monoclinic HfO2, (Zr_Hf + Y_Hf) complex, charge 0, spin 1/2, about C1 symmetry, nucleus: Hf with 7 O at 2.05 to 2.18 Å, 2.16 Å from the atom with the most spin by HSE06 (remark: the isotropic part lacks core polarization) -> A_iso(¹⁷⁷Hf) -17.3 MHz, axial part (A∥ − A_iso)/2 of the ¹⁷⁷Hf hyperfine tensor -0.69 MHz